Calculated properties

| Formula | Space group | Functional | Formation energy [eV per atom] |
|---|---|---|---|
| monoclinic MoSn$_{2}$Se$_{6}$ | C2/m | rVV10 | -0.28 |
| monoclinic SrN$_{3}$F | P2$_{1}$/m | vdW-DF-cx | -1.64 |